* a free-standing (001) film of 6 cation layers cut from polar orthorhombic (Pca21) HfO2, polar axis c, 1×2 cell, with 1 × (O²⁻ added on the positive face and O²⁻ taken off on the negative face) per 52 Å² cell: r2SCAN+rVV10 (remark: not checked against measurements; rough) triplet energy relative to the singlet 4.6 eV